Computed values

Formula & System & Functional & Remark & Bonded O–Si distance [angstrom] & r(O_surf–Si_ads) [angstrom] & H···A distance as acceptor A in O–H···A [angstrom] \\
\hline
α-quartz SiO2(10-10) with 7.6 vicinal silanols per nm² & surface O atom (bonded to Si, and to Si of the adsorbate; accepting an H bond from O; 0.2 Å below the adsorbate-free surface's top heavy atom) beside the adsorbed product of the step O-H* + SiH3(NiPr2) → O-SiH3* + HNiPr2, coverage 0.76 per nm² & r²SCAN+rVV10 & the product may have lower forms & 1.63 & 1.67 & 1.78 \\